| crystal | system | functional | remark | harmonic vibrational frequency [cm⁻¹] |
|---|---|---|---|---|
| pristine Rh(111) | band of the C-H stretch of CH2 bonded to C and two Rh (mixed with the C-H stretch of CH3 bonded to C; the higher in wavenumber of 2 such; one mode per cell) at the reacting site before the step Et* + H* → C2H6 (earlier: C2H6 dissociates at a bond to H), computational cell 1.0 nm² in area | PBEsol | such values missed their lab check in r2SCAN+rVV10 | 2939 |